DFT results

## cassiterite (tin dioxide), vanadium incorporated on the tin sublattice, net spin moment: 0 μB for charge +1, 1 μB for charge 0
DD-r2SCAN results
remark: such barriers missed their lab check, and real ones can be far lower
classical electron-capture energy barrier from the crossing of the configuration-coordinate curves, initial charge +1: 0.34 eV
non-radiative electron-capture barrier by Marcus theory, starting from charge state +1: 0.54 eV
height of the crossing point above the initial-state minimum in the configuration coordinate diagram, hole capture at q = 0: 0.10 eV
E_b (Marcus), hole capture, q = 0: 0.02 eV

## rutile titanium dioxide (space group No. 136), molybdenum incorporated on the titanium sublattice (Mo_Ti), net spin moment: 0 μB for charge +2, 1 μB for charge +1
DD-r2SCAN results
remark: depends on the cell's size; from an extrapolated curve; such barriers missed their lab check, and real ones can be far lower
classical electron-capture energy barrier from the crossing of the configuration-coordinate curves, initial charge +2: 0.01 eV

## rhombohedral lanthanum aluminate (space group No. 167), iron incorporated on the aluminum sublattice (Fe_Al), net spin moment: 4 μB for charge +1, 5 μB for charge 0
DFT-r2SCAN results
remark: the carrier changes its orbital on the way; from an extrapolated curve; such barriers missed their lab check, and real ones can be far lower
classical electron-capture energy barrier from the crossing of the configuration-coordinate curves, initial charge +1: 0.92 eV
height of the crossing point above the initial-state minimum in the configuration coordinate diagram, hole capture at q = 0: 0.00 eV

## alpha-quartz silica (space group No. 154), aluminum–vacancy defect pair (Al_Si–v_O), net spin moment: 1 μB for charge 0, 0 μB for charge -1
HISS results
remark: one charge is never the lowest (negative U); such barriers missed their lab check, and real ones can be far lower
classical electron-capture energy barrier from the crossing of the configuration-coordinate curves, initial charge 0: 0.62 eV
non-radiative electron-capture barrier by Marcus theory, starting from charge state 0: 0.76 eV
E_b (Marcus), hole capture, q = -1: 0.60 eV

## beta-gallium oxide (space group No. 12), hydrogen–oxygen defect pair (H_i–O_i), net spin moment: 1 μB for charge +2, 0 μB for charge +1
DFT-HSE06 results
remark: the pair isn't bound at some charges; such barriers missed their lab check, and real ones can be far lower
classical electron-capture energy barrier from the crossing of the configuration-coordinate curves, initial charge +2: 0.34 eV

## wurtzite gallium nitride (space group No. 186), sulfur–vacancy defect pair (S_N–v_Ga), net spin moment: 1 μB for charge -1, 0 μB for charge -2
DD-r2SCAN results
remark: such barriers missed their lab check, and real ones can be far lower
classical electron-capture energy barrier from the crossing of the configuration-coordinate curves, initial charge -1: 0.25 eV
non-radiative electron-capture barrier by Marcus theory, starting from charge state -1: 0.29 eV
E_b (Marcus), hole capture, q = -2: 0.93 eV

## corundum (alumina), tantalum incorporated on the aluminum sublattice (Ta_Al), total magnetic moment 1 μB for q = -3 and 0 μB for q = -4, metastable configuration at q = -3
DFT-r2SCAN results
remark: one charge is never the lowest (negative U); an unsure charge correction; such barriers missed their lab check, and real ones can be far lower
classical electron-capture energy barrier from the crossing of the configuration-coordinate curves, initial charge -3: 0.03 eV
non-radiative electron-capture barrier by Marcus theory, starting from charge state -3: 0.03 eV

## MgO (space group Fm-3m), Hf on Mg's site, net spin 1 μB at charge +1 and 2 μB at charge 0
HISS results
remark: the carrier changes its orbital on the way; from an extrapolated curve; such barriers missed their lab check, and real ones can be far lower
classical electron-capture energy barrier from the crossing of the configuration-coordinate curves, initial charge +1: 0.07 eV
non-radiative electron-capture barrier by Marcus theory, starting from charge state +1: 0.07 eV